formula  symmetry  system  functional  remark  result
AlN  -  germanium replacing aluminum, charge 0, spin 1/2, about Cs symmetry, nucleus: N with 3 Al at 1.86 to 1.89 Å and 1 Ge at 2.00 Å, 2.0 Å from the atom with the most spin  DD-PBE0 on HSE06 geometries  this charge is never the stable one  isotropic ¹⁴N hyperfine coupling a 74.1 MHz; axial ¹⁴N hyperfine coupling b (A∥ = a + 2b) 5.56 MHz; quadrupole coupling eQVzz/h of ¹⁴N 1.44 MHz; net spin on the atom (in its Voronoi cell) 0.132 electrons
wurtzite GaN  P63mc  Ti on Ga's site, charge 0, spin 1/2, about Cs symmetry, nucleus: N with 3 Ga at 1.93 to 1.94 Å and 1 Ti at 2.01 Å, 2.01 Å from the atom with the most spin, mean of 2 alike  r2SCAN on HSE06 geometries  in a test radical the isotropic part was over 25% off the all-electron value  isotropic ¹⁴N hyperfine coupling a -2.41 MHz; axial ¹⁴N hyperfine coupling b (A∥ = a + 2b) 0.52 MHz
β-Si3N4  -  pair made of a nitrogen vacancy and aluminum replacing silicon, charge -1, spin 1/2, on the N site with 3 Si at a mean 1.73 Å, about Cs symmetry, nucleus: N with 3 Si at 1.74 to 1.78 Å, 1.78 Å from the atom with the most spin  PBEsol on HSE06 geometries  -  isotropic ¹⁴N hyperfine coupling a 10.8 MHz; axial ¹⁴N hyperfine coupling b (A∥ = a + 2b) 0.82 MHz; quadrupole coupling eQVzz/h of ¹⁴N -2.27 MHz; net spin on the atom (in its Voronoi cell) 0.017 electrons
alpha-quartz SiO2  -  pair made of hydrogen at an interstitial site and nitrogen replacing oxygen, charge -1, spin 1/2, about C1 symmetry, nucleus: N with 1 H at 1.08 Å and 2 Si at 1.67 Å, part of the defect, 1.08 Å from the atom with the most spin  PBEsol on HSE06 geometries  this charge is never the stable one  isotropic ¹⁴N hyperfine coupling a 59.6 MHz; axial ¹⁴N hyperfine coupling b (A∥ = a + 2b) 2.97 MHz; quadrupole coupling eQVzz/h of ¹⁴N -2.74 MHz; net spin on the atom (in its Voronoi cell) 0.070 electrons
sinoite (Si2N2O)  -  silicon vacancy, charge -3, spin 1/2, about C1 symmetry, nucleus: N with 2 Si at 1.63 Å, 3.0 Å from the atom with the most spin  HSE06  -  isotropic ¹⁴N hyperfine coupling a 10.9 MHz; axial ¹⁴N hyperfine coupling b (A∥ = a + 2b) 1.69 MHz; quadrupole coupling eQVzz/h of ¹⁴N -1.03 MHz; field-gradient asymmetry η 0.84; net spin on the atom (in its Voronoi cell) 0.033 electrons; net s spin on the atom (in its PAW sphere) 0.004 electrons
α-Al2O3  R-3c  N on O's site next to N on O's site, charge +2, spin 1, about C1 symmetry, nucleus: N with 1 N at 1.28 Å and 3 Al at 1.94 to 2.25 Å, part of the defect and with the most spin  r2SCAN on HSE06 geometries  in a test radical the isotropic part was over 25% off the all-electron value  isotropic ¹⁴N hyperfine coupling a 19.6 MHz; axial ¹⁴N hyperfine coupling b (A∥ = a + 2b) -11.2 MHz
diamond cubic Si  Fd-3m  N on Si's site next to a vacancy of Si, charge 0, spin 1/2, about Cs symmetry, nucleus: N with 3 Si at 1.83 Å, part of the defect, 4.41 Å from the atom with the most spin  DD-PBE0 on HSE06 geometries  -  isotropic ¹⁴N hyperfine coupling a 0.50 MHz; axial ¹⁴N hyperfine coupling b (A∥ = a + 2b) 0.26 MHz; quadrupole coupling eQVzz/h of ¹⁴N -3.27 MHz; net spin on the atom (in its Voronoi cell) 0.005 electrons
ZnO  -  pair made of hydrogen at an interstitial site and nitrogen replacing oxygen, charge +1, spin 1/2, about Cs symmetry, nucleus: N with 1 H at 1.03 Å and 3 Zn at 1.98 to 2.30 Å, part of the defect and with the most spin  PBEsol on HSE06 geometries  -  isotropic ¹⁴N hyperfine coupling a 13.9 MHz; axial ¹⁴N hyperfine coupling b (A∥ = a + 2b) 21.5 MHz; net spin on the atom (in its Voronoi cell) 0.433 electrons
MgO  -  nitrogen replacing oxygen, charge +2, spin 1/2, about C2v symmetry, nucleus: N with 1 O at 1.46 Å and 4 Mg at 1.98 to 2.33 Å, part of the defect and with the most spin  DD-PBE0 on HSE06 geometries  this charge is never the stable one  isotropic ¹⁴N hyperfine coupling a 25.6 MHz; axial ¹⁴N hyperfine coupling b (A∥ = a + 2b) 38.9 MHz; quadrupole coupling eQVzz/h of ¹⁴N -8.98 MHz; net spin on the atom (in its Voronoi cell) 0.746 electrons
rutile SnO2  P4_2/mnm, No. 136  pair made of hydrogen at an interstitial site and nitrogen replacing oxygen, charge +1, spin 1/2, about Cs symmetry, nucleus: N with 3 Sn at 2.10 to 2.13 Å, part of the defect and with the most spin  PBEsol on HSE06 geometries  a lower, rearranged state exists  isotropic ¹⁴N hyperfine coupling a 23.8 MHz; axial ¹⁴N hyperfine coupling b (A∥ = a + 2b) 37.6 MHz; quadrupole coupling eQVzz/h of ¹⁴N 3.38 MHz; net spin on the atom (in its Voronoi cell) 0.849 electrons